First-principles data

1. intermetallic WPd$_{2}$ [Immm, #71]: PBEsol transverse elastic wave velocity in the polycrystal 2.851 km/s, Debye temperature from elastic wave velocities 388.2 K
2. Ga$_{3}$AlP$_{3}$As [Pm, #6]: PBEsol transverse elastic wave velocity in the polycrystal 3.440 km/s, Debye temperature from elastic wave velocities 413.6 K
3. Cd$_{2}$Mg$_{2}$SeS$_{3}$ [Imm2, #44]: PET-OMAD-S (machine-learned potential) transverse elastic wave velocity in the polycrystal 2.892 km/s, Debye temperature from elastic wave velocities 356.8 K
4. magnesium cadmium zinc telluride MgCd$_{2}$Zn$_{2}$Te$_{5}$ [Imm2, #44]: PBEsol transverse elastic wave velocity in the polycrystal 1.742 km/s, Debye temperature from elastic wave velocities 184.3 K